compound  space group  case  functional  off-diagonal share of the phonon thermal conductivity at room temperature from r2SCAN Boltzmann transport with one atomic species assigned a different mass [%]  4-phonon to total scattering rate ratio τ_4ph⁻¹/τ_tot⁻¹ for heat-carrying modes with one element's mass rescaled (phonon BTE, r2SCAN, 300 K) [%]  phonon mean free path at 50% cumulative lattice thermal conductivity at room temperature (BTE, r2SCAN, one element's mass changed) [nm]  κ_L along a at room temperature (BTE, r2SCAN, one element's mass modified) [W/(m·K)]  r2SCAN lattice thermal conductivity κ_lat in the b direction at room temperature from the Boltzmann transport equation with one element's mass altered [W/(m·K)]  κ_ph ∥ c (300 K, phonon BTE, DFT-r2SCAN, modified mass for one element) [W/(m·K)]
trirutile magnesium antimonate  -  temperature: 300, grain: 50, mass of: Sb, mass: 209.0  Boltzmann equation in r²SCAN, with Sb's mass set to 209  0.95  2.5  142.7  27.15  27.15  30.93
monoclinic TiGe2O6  C2/c  temperature: 300, mass of: Ge, mass: 28.1  Boltzmann equation in r²SCAN, with Ge's mass set to 28.1  16.40  29.8  4.5  2.78  2.94  4.94
monoclinic Cu2HgSiSe3S  Cm  temperature: 300, mass of: Se, mass: 127.6  Boltzmann equation in r²SCAN+rVV10, with Se's mass set to 127.6  7.47  24.7  34.4  1.49  1.43  1.26
monoclinic HZO  P21/c  temperature: 300, grain: 20, mass of: Hf, mass: 91.2  Boltzmann equation in r²SCAN, with Hf's mass set to 91.2  3.74  6.2  29.4  16.90  15.06  17.49